Calculated properties

compound	symmetry	system	method	remark	result
YFe2Ge2	I4/mmm	-	HSE06	doubtful: the cells may be in different spin or electronic states, so their differences needn't come from the stated change	DOS near EF (about ±0.4 eV) 0.320 states/eV per atom; degree of spin polarisation around EF -2.03 %; maximum local spin moment 1.400 Bohr magnetons
triclinic SnGe5SeTe5	No. 1	substitutional bismuth on the germanium site (site 4 of 5), 1 out of 10	HSE06	doubtful	substitutional energy 0.54 eV
tetragonal CaMgGe	No. 129	-	r²SCAN	doubtful	hole effective mass mh* harmonically averaged over directions 0.217 m_0
cubic In6Ga2PtO8	No. 225	-	HSE06	-	mean atomic volume 14.8 A^3/atom
tetragonal NbIrCo2	No. 123	neutral missing niobium atom, 32-site supercell	r²SCAN	-	mean radial displacement of the defect's first coordination shell (positive outward) -0.051 Å; maximum host-atom displacement 0.110 Å
ScHfSb	P4/nmm	neutral Sc interstitial, 24-atom cell, from the pure elements	TM	doubtful: it includes the strain energy of another functional's geometry	E_f 2.67 eV
monoclinic In2AlPSbAs	No. 6	-	r²SCAN	-	CBM effective mass 0.05 m_0
orthorhombic Ca3Cu2O5	No. 71	neutral missing copper atom, 50-atom supercell, referenced to the pure elements	r²SCAN	-	E_f 1.22 eV
BaIn2Te4	I422	neutral Te-on-In antisite, 28-atom cell	r2SCAN+D3(BJ)-ATM	-	calculated HOMO-LUMO gap 0.136 eV
tetragonal Hf2Sn	No. 139	-	PBEsol	without LO-TO splitting	highest-frequency Γ mode without LO–TO splitting 153 cm⁻¹
Mg2CuAl	-	slab cut parallel to the (0001) plane, ~13 Å thick, indexed on the ordered crystal's axes	vdW-DF3-opt2	-	DOS near EF (about ±0.2 eV) 0.347 states/eV per atom
Ga5AlN5As	Cm	C substituting for N (site 3 of 5), 1 in 15	SevenNet-l3i5 (machine-learned potential)	-	substitutional energy 1.27 eV
Ag2Cu3	R-3m	(10-11) surface, 4.7 Å film	r²SCAN	-	electron work function 4.39 eV
rhombohedral CaPd4Ga2Al	No. 166	neutral missing palladium atom (14-fold site), 32-atom supercell, referenced to the pure elements	r2SCAN-L	doubtful: it includes the strain energy of another functional's geometry	E_f 1.53 eV
tetragonal RuIrCo	No. 107	neutral antisite ruthenium on the iridium sublattice, 27-site supercell	r²SCAN	-	DOS near EF (about ±0.4 eV) 1.045 states/eV per atom; degree of spin polarisation around EF -14.06 %
orthorhombic HfTe5	No. 63	substitutional tantalum on the hafnium site, 1 out of 6	MACE-MPA-0 (machine-learned potential)	doubtful: it includes the strain energy of another functional's geometry	substitutional energy 1.46 eV
trigonal CuBi4Te7	No. 164	substitutional tin on the bismuth site (site 2 of 2), 1 out of 12	LDA	-	substitutional energy 0.02 eV
rhombohedral Sc4PtAu2Zn	No. 166	substitutional copper on the platinum site, 1 out of 4	PBEsol	-	substitutional energy 1.99 eV
YS	-	slab cut parallel to the (001) plane, thickness ~11 Å, Lu replacing the outermost Y atoms	HSE12s	-	calculated bandgap energy 0.00 eV
tetragonal MgCoSn	No. 129	-	LDA	-	net spin moment 0.00 μB/atom
orthorhombic CdAs2	No. 33	(010) slab, 8.5-Å-thick slab	LDA	-	electron work function 4.95 eV
orthorhombic ZrNiGe	No. 62	(100) slab, 13.0-Å-thick slab	PBEsol	-	γ_surf 2.39 J/m²
triclinic In3Ga3AlAs7	No. 1	neutral missing arsenic atom (site 4 of 7), 28-atom supercell, referenced to the pure elements	r²SCAN	-	E_f 3.16 eV
zinc-blende InAs	-	substitutional sulfur on the arsenic site, 1 out of 16	LDA	-	calculated HOMO-LUMO gap 0.000 eV